Calculated properties

Crystal & Symmetry & Case & Theory & Result \\
\hline
Ti$_{3}$TaC & Pm$\bar{3}$m & - & DFT-r2SCAN & density of states within about 0.2 eV of the Fermi level 0.921 states/eV per atom \\
Au$_{3}$Al & P4/mmm & - & DFT-PBEsol & density of states within about 0.2 eV of the Fermi level 0.332 states/eV per atom; Drude plasma energy (mean over directions) 7.990 eV; Drude plasma energy (in the basal plane) 8.010 eV; Drude plasma energy (along c) 7.949 eV; resistivity times mean free path, ρλ (mean over directions) 8.786 10⁻¹⁶ Ω m²; resistivity times mean free path, ρλ (in the basal plane) 8.704 10⁻¹⁶ Ω m² \\
MoGaO$_{4}$ & Cmmm & - & PBEsol+SOC & density of states within about 0.2 eV of the Fermi level 0.243 states/eV per atom \\
nickel disulfide & Pnnm & on the lattice of NiSe2 & OFR2 & density of states within about 0.2 eV of the Fermi level 0.884 states/eV per atom \\